Simulation summary

Ba2SrZrAl2O9 [P-3m1]; r²SCAN; formation enthalpy -3.03 eV atom⁻¹